We ran PBEsol on Al7 Cu1 N16 Ti8 in No. 2 and found that its K0 is 271 GPa.
We ran r2SCAN on In3 Pt2 Sc3 in No. 63 and found that its K0 is 93 GPa.
When Al4 Ni15 Pd1 in No. 123 is calculated with r2SCAN, the K0 is 202 GPa.
We ran r2SCAN on Hf1 Ir2 Lu1 in No. 123 and found that its K0 is 177 GPa.
We ran r2SCAN on DyPdTl in P-62m and found that its K0 is 94 GPa.
When Ag4 Ba4 Si2 Te9 in No. 55 is calculated with r2SCAN, the K0 is 36 GPa.
When Cr7 Ti6 in No. 166 is calculated with PBEsol, the K0 is 186 GPa.
When Pd13Sn9 in P3121 is calculated with r2SCAN, the K0 is 132 GPa.